Calculated properties

1. SiGe (F-43m) with S replacing 1.56% of the Si atoms (3.7×10²⁰ cm⁻³), ordered alloy, periodic neutral dopants on -43m-symmetry sites, pristine r2SCAN cell, no SOC: LAK on r2SCAN geometries (remark: not checked against measurements; another form is close in energy, and other methods may prefer it; its carriers are neither clearly free nor bound) calculated average energy of the dopant-induced band in the gap above E_v 0.90 eV, calculated minimum energy E_min of the impurity-derived gap states (vs. VBM) 0.53 eV, calculated energy above the VBM of the top of the impurity band in the bandgap 1.03 eV, in-gap impurity band filling 98 %, S character of the in-gap impurity band 13 %, projection of the in-gap impurity band onto the atoms adjacent to S 43 %